Calculated properties

We ran DFT (r2SCAN) on the Ca2Ge3O8 (110) surface (space group C2/m, #12) (outermost layer O, subsurface O and CaGe) and found that its Δz of surface O (positive away from the slab center) is 0.37 Å.
When ZnTi2C MAX phase is calculated with DFT (r2SCAN), the formation enthalpy is -0.62 eV/atom.
When a substitutionally disordered alloy of ZnIn2SeTe3 (space group I-4, #82) is calculated with hybrid DFT (HSE06), the calculated Eg^SOC is 1.40 eV and the calculated bowing constant of the band gap is 0.85 eV.
We ran r²SCAN with HSE06 band edges on the V_{Si} defect in HP-clinoenstatite magnesium metasilicate and found that its number of unpaired electrons (q = +2) is 0.00, its number of unpaired electrons (q = +1) is 1, its number of unpaired electrons (q = 0) is 0.00, its number of unpaired electrons (q = -1) is 1, its number of unpaired electrons (q = -2) is 0.00 and its number of unpaired electrons (q = -3) is 1.
We ran DFT (r2SCAN) on the (01-15) surface of rhombohedral Al4C3 (space group R-3m) (ending in Al over Al and C, from the bulk band edges) and found that its E_vac − E_VBM is 3.90 eV.
When the C_{O} defect in wolframite-type magnesium tungsten oxide (space group P2/c, #13) (4g site at (0.28, 0.39, 0.06), under growth conditions most favorable to the defect) is calculated with r²SCAN with HSE06 band edges (remark: further charges may be stable), the formation energy in the -2 charge state with the Fermi level at the valence band maximum is 11.59 eV.
We ran DFT (r2SCAN) on the Al2V3C (100) surface (space group P4132, #213) (outermost layer Al, subsurface V) and found that its vacuum work function is 4.27 eV.
When the Sn4Se3S2 (101) surface (space group C2/m, #12) (outermost layer Sn4Se3S2, subsurface Sn4Se3S2) is calculated with r²SCAN+rVV10, the isotropic surface stress f (tensile positive) is 0.2 N/m.
When the (100) surface of MnPt (space group P4/mmm) (ending in half a plane of Mn over Pt) is calculated with DFT (r2SCAN), the vacuum work function is 4.24 eV.
When electron self-trapping in Bi2OS2 (space group P4/nmm, #129) is calculated with r²SCAN+rVV10 (remark: no self-trapped carrier was found), the self-trapping energy EST is 0.00 eV.
We ran DFT (r2SCAN) on the barium titanium oxide (11-20) surface (space group P63/mmc, #194) (outermost layer half a layer of O, subsurface O, from the bulk band edges) and found that its CBM depth below vacuum is 3.81 eV. In experiments on BaTiO3 (phase not stated), the electron affinity is 3.82 eV (conduction band minimum relative to vacuum).
We ran r²SCAN with HSE06 band edges on the C_{N} defect in WYN3 (space group P21/m, #11) (Wyckoff 2e, x = 0.63, y = 0.25, z = 0.09, equilibrated with the competing phases the compound would decompose into) and found that its ΔHf (EF = E_VBM + Eg/2) is 2.64 eV.